Simulation summary

At the HSE06 ΔSCF on r2SCAN+rVV10 geometries level, a surface Zr atom (bonded to 6 O, and to Br of the adsorbate; 1.3 Å below the adsorbate-free surface's top heavy atom) beside reacted HBr (split into Br (on Zr) and H (on O)) on bare monoclinic ZrO2(-111) (coverage 0.75 per nm²) (remark: its lab check passed, but had no case like this; its calibration, in a metal, may not carry over; other products may be lower; less sure for a transition metal in a compound) shows a Zr 3d5/2 BE (vs. E_vac of the adsorbate-free surface, one-point calibration to experiment) of 186.78 eV.